Simulation summary

substrate-free Hf$_{0.5}$Zr$_{0.5}$O$_2$ film with a thickness of 5 cation layers, cut parallel to the (111) plane of the polar Pca21 crystal, polar axis along c, alternating Hf and Zr planes, 2 OH⁻ adsorbed on the positive surface and 2 H⁺ on the negative surface per 45 Å² cell | r²SCAN+rVV10 (remark: not checked against measurements; it may have no barrier to the lower form; only metastable) | change from the bulk in the spacing between cation layers 1 and 2 (counted from the polarization's positive face) -0.7 % | change from the bulk in the spacing between cation layers 2 and 3 (counted from the polarization's positive face) -2.5 % | change from the bulk in the spacing between cation layers 3 and 4 (counted from the polarization's positive face) -2.2 % | change from the bulk in the spacing between cation layers 4 and 5 (counted from the polarization's positive face) -0.3 %
zinc-blende GeSi (space group F-43m), interstitial Li, ordered model, charge +1, no free-carrier scattering, 1e20 defects/cm³ | r²SCAN + T-matrix and Boltzmann transport (remark: this method missed its lab check on dopants that give free carriers; the real, disordered material conducts heat much less well) | mean phonon-defect scattering rate (0.5 THz) 0.00078 ns⁻¹ | mean phonon-defect scattering rate (1 THz) 0.014 ns⁻¹ | mean phonon-defect scattering rate (1.5 THz) 0.087 ns⁻¹ | mean phonon-defect scattering rate (2 THz) 0.40 ns⁻¹ | mean phonon-defect scattering rate (3 THz) 10 ns⁻¹ | mean phonon-defect scattering rate (4 THz) 23 ns⁻¹
TiN(111) with a complete NH monolayer at the would-be N positions | PBEsol ΔSCF on r²SCAN+rVV10 geometries (remark: its lab check passed, but had no case like this; an idealized termination) | core-level N 1s binding energy (interior line, in the bulk, from the Fermi level, calibrated to one measured line) 397.43 eV
rutile SnO2 (space group P42/mnm), Ga on Sn's site, charge 0, spin 1/2, about C2v symmetry, nucleus: Sn with 6 O at 2.02 to 2.19 Å, 2.19 Å from the atom with the most spin, mean of 2 alike | DD-PBE0 on HSE06 geometries | net spin on the atom (in its Voronoi cell) -0.006 electrons
bond scission in SiHBr$_2$* yielding SiBr$_2$* + H* on Si-terminated TiSi(210) (axes chosen so that b < c < a) | harmonic transition-state theory on rev-vdW-DF2 (remark: this method missed its lab check on barriers) | log10 of the forward rate constant in s⁻¹ (200 °C) 7.3 | log10 of the forward rate constant in s⁻¹ (300 °C) 8.3 | log10 of the forward rate constant in s⁻¹ (400 °C) 9.1 | log10 of the backward rate constant in s⁻¹ (300 °C, per site at unit coverages) 8.6
Ru (space group P63/mmc), Rh on Ru's site at the prismatic ⟨a⟩ edge dislocation, Burgers vector 1/3⟨11-20⟩, line along [0001], glide plane (1-100), one defect per 8.5 Å of line | r²SCAN on PBEsol geometries (remark: this method missed its lab check in other metals) | binding energy to the dislocation (positive if they attract) 0.31 eV
the gas-phase dissociative electron attachment e⁻ + Ge(tBu)Cl3 → GeCl3⁻ + tBu | PBE0-D3(BJ)//ωB97X-D3(BJ) (remark: not checked against measurements) | thermochemical threshold energy at 0 K -0.79 eV
hydroxyl-covered monoclinic ZrO$_2$($\bar{1}$11) with a bridging OH density of 4.5 × 10¹⁴ cm⁻², Zr atom (in C9H17N2Zr; bonded to 2 N and 5 C, and to 2 O of the surface) of the adsorbed product of the step O-H* + ZrCp(NMe2)3 → O-Zr(C5H5)(NMe2)2* + HNMe2, adsorbed at a surface density of 0.75 × 10¹⁴ per cm² | r²SCAN+rVV10 (remark: the product may have lower forms) | shortest bond length Zr-N 2.24 Å | longest bond length Zr-N 2.27 Å | shortest bond length Zr-C 2.60 Å | longest bond length Zr-C 2.63 Å | shortest bond length Zr-O (to the surface) 1.93 Å | longest bond length Zr-O (to the surface) 2.21 Å
reaction Ti(N(CH3)2)4(g) + 2 SiH2Cl2(g) → TiSi2(s) + 4 CH3NCH2(g) + 2 H2(g) + 4 HCl(g) | optB88-vdW//rev-vdW-DF2 (remark: this method missed its lab check, putting depositions too far uphill) | electronic reaction energy 8.33 eV | reaction free energy with each gas at 1 bar (200 °C) 3.12 eV | reaction free energy with each gas at 1 bar (300 °C) 2.19 eV | reaction free energy with each gas at 1 bar (400 °C) 1.25 eV
elementary step CH$_3$CH$_2$CHCH$_2$* + * → CH$_3$CHCHCH$_2$* + H* on Mo(110) | r²SCAN+rVV10//rev-vdW-DF2 (remark: not checked against measurements) | reaction energy (each species adsorbed separately) -0.68 eV
a-InGaZnO$_4$ model prepared by cooling at 3 K/ps, O atom (bonded to 1 In and 2 Ga; 2.97 Å from the defect) at an O vacancy holding two H (charge +2; as one H on metal and a hydroxyl; the missing O was bonded to 2 In, 1 Ga and 1 Zn; nearest metals Ga at 1.9 Å, Zn at 2.1 Å, In at 2.3 Å, In at 2.5 Å and Zn at 3.3 Å) | r²SCAN (remark: not checked against measurements; a learned potential made the glass; without the cell's charged background, about 0.2 eV higher per unit of positive charge; with the core hole its sign may differ) | initial-state O 1s binding-energy shift (relative to its element's mean in the defect-free film) 0.08 eV | initial-state O 1s binding-energy shift (relative to the same atom without the defect) 0.24 eV
oxygen vacancy near the a-SiO$_2$/a-InGaZnO$_4$ interface, a-SiO$_2$ side, 5.6 Å from interface 2, site with 2 Si nearest neighbors | TASK (remark: one site in one model; not converged with the cell's size; the same calculation in HSE06 missed its lab check) | effective correlation energy U (charge +1) -2.86 eV
a-SiO$_2$ slab with 4.1 surface OH per nm², reaction [C2H3O2]* + Ta(NMe2)5 → NMe2* + [C2H3O2]Ta(NMe2)4 (Ta(NMe2)5 = pentakis(dimethylamido)tantalum) at a full inhibitor layer of acetic acid (bound by AcOH + OH* → C2H3O2* + H2O; 3.4 per nm²), less one molecule per cell,, 1.45 nm² supercell, gas pressure 10 Pa | transition-state theory on optB88-vdW//r²SCAN+rVV10 (remark: not checked against measurements; an unconfirmed saddle; one patch of a glass that a learned potential made; the separated products may be too high; the slab has a lower form; with estimated vibrations) | log10 of the net rate per site in s⁻¹, ignoring competing reactions (150 °C) -7.0 | log10 of the net rate per site in s⁻¹, ignoring competing reactions (250 °C) -6.2 | log10 of the net rate per site in s⁻¹, ignoring competing reactions (350 °C) -5.7
cubic RuAl (space group Pm$\bar{3}$m), 1/2[1$\bar{1}$1](110) slip, 2% biaxial tensile strain in the plane | PBEsol on r²SCAN geometries (remark: not checked against measurements) | unstable stacking fault energy (relaxed only along the normal) 1069 mJ/m² | fault energy after the whole slip (relaxed only along the normal) 748 mJ/m²
Ge(100)-2×1 with the dangling bond of every dimer atom saturated by one H, etch step (*Ge)2(*GeH)GeH + HF(g) + H2O(g) → (*Ge)2GeHF + *GeH2 + H2O(g) (HF breaking the Ge-Ge dimer bond, with H2O as the proton's relay), in-plane cell area of 1.28 nm² | r²SCAN+rVV10 | change in the cell's outward dipole (at the transition state, from the surface before the step) 0.15 e Å | Hirshfeld charge of the reacting F atom (at the transition state) -0.15 e | Hirshfeld charge of the reacting O atom (at the transition state) -0.13 e | change in the cell's outward dipole (after the step, with any gaseous product gone, from the surface before the step) -0.17 e Å
F atom loss from gaseous MoOF$_4$ to form MoOF$_3$ | r²SCAN-D4//ωB97X-D3(BJ) (remark: not checked against measurements) | bond dissociation energy at 0 K 4.76 eV
clean W(110), reaction Mo(PhEt)2 → C16H19Mo* + H* (by C-H scission; Mo(PhEt)2 = bis(ethylbenzene)molybdenum) at a full inhibitor layer of (dimethylamino)trimethylsilane (bound by SiMe3(NMe2) → SiC5H14N* + ½ H2; 2.0 per nm²), less one molecule per cell,, supercell area of 1.48 nm² | optB88-vdW//r²SCAN+rVV10 (remark: not checked against measurements) | activation barrier (from the adsorbed state) 0.08 eV
N$_2$O/H:4H-SiC(0001), with each top-layer Si bonded to a single H, undissociated, 1.02 molecules/nm² | RPBE-D3//r²SCAN+rVV10 (remark: not checked against measurements; at best metastable, as a reacted form is lower in r2SCAN+rVV10) | adsorption energy (negative if bound) -0.14 eV
CsCl-type LuHg, DFT-r2SCAN optimised crystal structure | GGA-PBEsol | mean Fermi velocity 6.44 ×10⁵ m/s
rhombohedral-stacked WSe$_2$ bilayer in the AbA BcB configuration, at 4 GPa vertical pressure, sites listed from the bottom up, capitals for anions | optB86b-vdW (remark: not checked against measurements; sensitive to the choice of valence shells) | interlayer spacing between the facing atomic planes 2.852 Å
polar Pca2₁ orthorhombic Hf$_{0.5}$Zr$_{0.5}$O$_2$, (011) thin film under -3% biaxial strain, one quasirandom Hf$_{16}$Zr$_{16}$O$_{64}$ supercell | HSE06 on r²SCAN+rVV10 geometries (remark: not checked against measurements) | theoretical band gap 5.65 eV
HNMe2 adsorbed on hydroxylated α-Al2O3(0001), with 15.3 bridging OH per nm², undissociated, 0.73 molecules/nm² | r²SCAN+rVV10 | deformation energy of the surface 0.05 eV | deformation energy of the adsorbate 0.01 eV | interaction energy of the deformed adsorbate and surface -0.69 eV | nonlocal dispersion term of the adsorption energy -0.21 eV
an O vacancy near the interface of amorphous HfO2 on amorphous In3GaZn2O8, 6.4 Å into the amorphous In3GaZn2O8 from interface 1, at a site bonded to 1 Ga + 2 In + 1 Zn | HISS (remark: one site in one model; shallow levels aren't counted; a lower structure may be missing) | stable charge across the gap of amorphous In3GaZn2O8 2 e
a-Ga-Zn-O (cation ratio Ga:Zn = 1:5), O atom (bonded to 1 Ga and 2 Zn; 3.86 Å from the defect) at interstitial H (charge +1; as a hydroxyl; nearest metals Zn at 2.4 Å, Zn at 2.6 Å, Zn at 2.6 Å, Zn at 3.0 Å and Ga at 3.0 Å) | HSE06 on r²SCAN geometries (remark: such values missed their lab check; a learned potential made the glass) | quadrupole coupling C_Q of ¹⁷O 5.15 MHz
[1$\bar{2}$10]-tilt symmetric grain boundary on (30$\bar{3}$1) in hcp-Zr | r²SCAN (remark: a lower structure may exist; may depend on the cell's size) | shortest Zr-Zr distance 2.72 Å
protonolysis reaction MoCl$_4$(g) + N$_2$H$_4$(g) → Mo(NH$_2$NH)Cl$_3$(g) + HCl(g) | ωB97M-V//ωB97X-D3(BJ) | Eckart tunneling factor at the highest transition state (100 °C) 1 | Eckart tunneling factor at the highest transition state (200 °C) 1 | Eckart tunneling factor at the highest transition state (300 °C) 1 | Eckart tunneling factor at the highest transition state (400 °C) 1
tetragonal (P42/nmc) Hf0.5Zr0.5O2 with Sc on 6.25% of the cation sites and compensating vacancies on 1.56% of the O sites, clamped to the polar phase's (001) plane at -1% biaxial strain, in its own lowest orientation, one quasi-random Hf15Zr15Sc2O63 cell | LDA (remark: not checked against measurements) | shortest edge of the pseudocubic cell 4.946 Å | middle edge of the pseudocubic cell 5.026 Å | longest edge of the pseudocubic cell 5.135 Å
gas-phase ion-pair formation e⁻ + AlMe(nBu) → Al(nBu)⁺ + CH3⁻ + e⁻ | PBE0-D3(BJ)//ωB97X-D3(BJ) (remark: not checked against measurements) | thermochemical threshold energy at 0 K 9.10 eV
layered hexagonal AlN co-doped with 33.3 cat% Mg and 16.7 cat% Ta, held flat, fully relaxed Al$_{24}$Mg$_{16}$Ta$_8$N$_{48}$ supercell, one special quasi-random structure | r²SCAN+rVV10 | mean Bader charge of Al 2.51 e | mean Bader charge of Ta 2.55 e | mean Bader charge of Mg 1.71 e | mean Bader charge of N -2.25 e
wurtzite AlN with La on 8.33% of the cation sites, (0001) film at 0% biaxial strain, one quasi-random Al44La4N48 cell | HSE06 on r²SCAN+rVV10 geometries (remark: this method missed its lab check) | theoretical band gap (counting any defect levels) 4.23 eV
NH3 adsorbed on Ru/Si-terminated CsCl-type RuSi(110) | rev-vdW-DF2 (remark: this method missed its lab check) | adsorption energy (negative if bound) -0.99 eV
bare Ru(0001) compared with AlN(0001) (0.75 ML NH$_2$ and 0.25 ML NH$_3$ on the top-layer Al sites), initial uptake of bis(ethylcyclopentadienyl)ruthenium after the inhibitor butylphosphonic acid (100 Pa; a layer with a one-molecule gap in each cell wherever it stays), gas-phase precursor at a pressure of 10 Pa | transition-state theory on optB88-vdW//r²SCAN+rVV10 (no better than guessing on published processes) (remark: r2SCAN+rVV10 missed its lab check on sticking probabilities; first steps on ideal surfaces, not a film's selectivity; this approach missed its lab check on selectivity; uptake on AlN may be too low; uptake on Ru(0001) is rough) | log10 of the uptake rate on Ru(0001) over that on AlN (150 °C) 14.3 | log10 of the uptake rate on Ru(0001) over that on AlN (250 °C) 11.3